Simulation summary

1. Zr₅S₄ (I4/m): HSE06 hybrid DFT electronic density of states near the Fermi level (within about 0.2 eV) 0.551 states/eV per atom
2. La₂Rh₃Al (R3̄m): r2SCAN meta-GGA electronic density of states near the Fermi level (within about 0.2 eV) 0.371 states/eV per atom, VRH shear modulus G 41.99 GPa, Hill-averaged Young's modulus 112.5 GPa, C11 186.7 GPa, C12 54.32 GPa, C13 88.30 GPa
3. NbMnRhAl (F4̄3m): OFR2 electronic density of states near the Fermi level (within about 0.2 eV) 0.039 states/eV per atom
4. ZrGaAl2 (P4/mmm): DFT (PBEsol) electronic density of states near the Fermi level (within about 0.2 eV) 0.467 states/eV per atom, mean Fermi velocity ⟨v_F⟩ 6.802 10⁵ m/s, VRH shear modulus G 57.80 GPa, Hill-averaged Young's modulus 146.8 GPa, C11 177.4 GPa, C12 84.42 GPa
5. YLuSi2 (Amm2): r²SCAN+D3(BJ) electronic density of states near the Fermi level (within about 0.2 eV) 0.447 states/eV per atom, mean Fermi velocity ⟨v_F⟩ 5.088 10⁵ m/s
6. Ba₄Pd (Pm3̄m), fixed Ba₄Ni cell: HISS electronic density of states near the Fermi level (within about 0.2 eV) 0.715 states/eV per atom, VRH shear modulus G 8.70 GPa, Hill-averaged Young's modulus 22.22 GPa, C11 28.29 GPa, C12 10.79 GPa, C44 8.67 GPa
7. Sc4BiSe3 (I4/mmm): r²SCAN+D3(BJ)+SOC electronic density of states near the Fermi level (within about 0.2 eV) 0.516 states/eV per atom
8. Nb6Re (R-3): r2SCAN meta-GGA electronic density of states near the Fermi level (within about 0.2 eV) 0.935 states/eV per atom